According to PBEsol, TaZn2 [Fd-3m] (+1% uniaxial strain along [111], other dimensions held) has a N(E_F) of 0.372 states/eV per atom, an E(ε) − E(0) of 1.353 meV atom⁻¹ and a uniaxial stress (tension positive) of 2.989 GPa.

At the PBE level, NiCuAl [No. 156] shows a N(E_F) of 0.513 states/eV per atom and an average electron speed at the Fermi level of 5.138 10⁵ m/s.

At the r2SCAN level, Si7C [No. 156] (uniaxial [11-20] strain of -1.6%) shows a N(E_F) of 0.062 states/eV per atom.

At the PBEsol level, Hf3Zr2N5 [No. 12] (uniaxial [001] strain of -0.8%) shows a N(E_F) of 0.308 states/eV per atom.

According to PBE+D3(BJ), SnSb2O4 [No. 166] has a N(E_F) of 0.171 states/eV per atom.

At the PW91 level, Ti2CN [No. 123] shows a N(E_F) of 0.313 states/eV per atom and an average electron speed at the Fermi level of 6.066 10⁵ m/s.

At the PW91 level, zinc-blende SnGe (under 6 GPa pressure) shows a N(E_F) of 0.012 states/eV per atom.

At the r2SCAN level, NaCl-type MoN shows a N(E_F) of 0.864 states/eV per atom and an average electron speed at the Fermi level of 5.937 10⁵ m/s.

According to WC, CaGa5 [No. 216] (under 0.5 GPa pressure) has a N(E_F) of 0.592 states/eV per atom.

According to WC, MnS [No. 194] has a N(E_F) of 0.033 states/eV per atom and a maximum local spin moment of 3.849 μB. Experiment gives MnS (α, Fm-3m) an ordered moment of 5 μB (for Mn, 4.2 K).

At the WC level, K2PtCl6-type Rb2MoCl6 shows a N(E_F) of 0.946 states/eV per atom, a spin polarization around the Fermi energy of 100 % and a maximum local spin moment of 1.484 μB.

At the PBE level, L12 MnNi3 [Pm-3m] shows a N(E_F) of 0.931 states/eV per atom, an average electron speed at the Fermi level of 2.576 10⁵ m/s, a spin polarization around the Fermi energy of 3.89 % and a maximum local spin moment of 3.017 μB. As measured, MnNi3 (Pm-3m) has an ordered moment of 3.2 μB (for Mn, ordered alloy).

According to PBE+D3(BJ), HfSeTe [No. 12] has a N(E_F) of 0.137 states/eV per atom.

According to PBE, Ti2TaNbSi2Ge2 [Pmm2] (+2% biaxial strain in the (010) plane) has a N(E_F) of 0.492 states/eV per atom, an E(ε) − E(0) of 12.72 meV atom⁻¹ and a mean in-plane stress σ_∥ (positive = tensile) of 6.260 GPa.

According to PBEsol, Ta2NbSi6 [No. 21] (under 7.5 GPa pressure) has a N(E_F) of 0.350 states/eV per atom.

According to PBE, InS [P63mc] (remark: doubtful) has a N(E_F) of 0.346 states/eV per atom.